clean (010) face of orthorhombic NiSi (Pnma, shortest axis b), Ta atom (in C8H24N4Ta; bonded to 4 N, and to 2 Ni of the surface) of reacted Ta(NMe2)5 (split into C8H24N4Ta (on Ni and Si) and C2H6N (on Ni and Si)), surface concentration Γ = 0.44 nm⁻²
functional: PBEsol ΔSCF on r²SCAN+rVV10 geometries
remark: not checked against measurements; the thin slab distorts; the surface is metastable, as it has a lower form; other products may be lower; less sure for a transition metal in a compound
core-level Ta 4f7/2 binding-energy shift (relative to Ta bonded to 5 N in gaseous Ta(NMe2)5, after adding the adsorbate-free surface's work function): -0.18 eV

Ir growth on Ir(100) by thermal ALD, half-cycle A: Ir(acac)(CO)2, half-cycle B: CH3OH, doses: 10 Pa for 2 s then 100 Pa for 10 s, with 5 s purges, acac: acetylacetonate
functional: a mean-field microkinetic model on RPBE//rev-vdW-DF2 (worse than guessing on published processes)
remark: this model missed its lab check; the model has no sink for the precursor's carbon, so any that stays limits growth; no growth of Ir, with solid C favoured; that may be false, as this functional puts deposition too far uphill
net areal density of Ir atoms added per cycle at 100 °C: 0.00 atoms/nm²
net areal density of Ir atoms added per cycle at 200 °C: 0.00 atoms/nm²
net areal density of Ir atoms added per cycle at 300 °C: 0.00 atoms/nm²
net areal density of Ir atoms added per cycle at 400 °C: 0.00 atoms/nm²

the aqueous equilibrium [Al(C2H4NO2)2(H2O)2]⁺ + C2H4NO2⁻ ⇌ [Al(C2H4NO2)3] + 2 H2O, ligand, in any protonation state: glycinate
functional: r²SCAN-D4/SMD//B3LYP-D4 with 12 explicit outer waters
remark: the same calculation in ωB97M-V/SMD missed its lab check; the method's mean absolute error on like measurements is 2.9 log units
log stability constant (log₁₀ K) at 25 °C: 1.8

GaN with Si3N4 films on its polar faces, N atom (bonded to 3 Si at 1.70 to 1.85 Å; 1.9 Å from the defect's centre; 3.6 Å into the amorphous Si3N4 from the interface at the N face (000-1) of GaN) at a Si dangling bond (backed by three N) (charge -1; 5.2 Å into the amorphous Si3N4 from the interface at the N face (000-1) of GaN) in a stack
functional: PBEsol ΔSCF on HSE06 geometries
remark: atoms' shifts narrowly missed their lab check; one small model of the interface; includes this model's interface dipole
N 1s core-level shift relative to the mean binding energy inside defect-free GaN: -1.27 eV
initial-state N 1s CLS vs. the mean line of the defect-free GaN interior: -1.88 eV
ΔE_B(N 1s), final-state component, referred to the average line inside the GaN in the defect-free structure: 0.61 eV

gaseous YCp2(SiH3), name: bis(cyclopentadienyl)(silyl)yttrium
functional: binary-encounter-Bethe (BEB) theory on Hartree-Fock orbitals with an ωB97M-V threshold
remark: not checked against measurements
maximum total electron ionization cross section σ_max: 30.3 Å²
electron energy E_max at peak ionization cross section: 68 eV

In-site-doped InAs (F-43m) with 2.8×10²⁰ Pb atoms per cm³ (1.56% of that sublattice), neutral dopants in a periodic supercell, lattice constants fixed at the undoped r2SCAN+rVV10 values, without SOC
functional: LAK on r²SCAN geometries
remark: not checked against measurements; dopant states pin the Fermi level, so the carrier count is an estimate
doping-induced valence band edge shift (aligned at the host cores): -0.005 eV
spectral weight retained by the valence band edge: 100 %
fraction of the valence band edge state on lead: 0.4 %
energy of the minority-spin valence band edge relative to the majority-spin edge: 0.009 eV
ΔE_C on doping (host-core aligned): -0.129 eV
band-unfolding weight of the CBM state: 69 %

In-Ga-Zn oxide (amorphous, 1:4:1 metal atomic ratio), O atom (neighbours Ga at 1.85 Å (which has 4 O), Ga at 1.91 Å (4 O), Ga at 2.05 Å (4 O); 2.38 Å from the defect) at an O vacancy holding two H (charge 0; as two H on metals; the missing O was bonded to 3 Ga and 1 Zn; nearest metals Ga at 1.7 Å, Ga at 2.0 Å, Ga at 2.4 Å, Zn at 2.7 Å and Ga at 3.5 Å)
functional: r²SCAN ΔSCF
remark: not checked against measurements; a learned potential made the glass
XPS chemical shift ΔE_b of the O 1s level relative to its mean in the defect-free film: 0.56 eV

bare TiN(100), Ru atom (bonded to 8 C) of intact adsorbed RuCpEt(CO)2, coverage 0.86 per nm²
functional: r²SCAN+rVV10
shortest Ru–C bond length: 1.86 Å
longest Ru-C bond distance: 2.32 Å
vertical position with respect to the top non-H surface atom prior to adsorption: 3.2 Å